Simulation summary

Calculations on an atomic H overlayer on the Si-terminated (110) facet of Mo3Si (10.3 H/nm²) with RPBE on rescaled rev-vdW-DF2 geometries (remark: the same calculation in rev-vdW-DF2 missed its lab check on pure metals) yield a mean adsorption energy per H atom (H taken from gaseous ½ H2, negative if exothermic) of -0.02 eV.